First-principles data

Within r2SCAN, monoclinic yttrium copper oxide (Y₃CuO₅) (P2₁/m, No. 11) is found to have a theoretical direct band gap of 2.78 eV.

Within r2SCAN, orthorhombic Sc₂Au₄ZnAl intermetallic (Pmma, No. 51) is found to have an E_form of -0.72 eV atom⁻¹.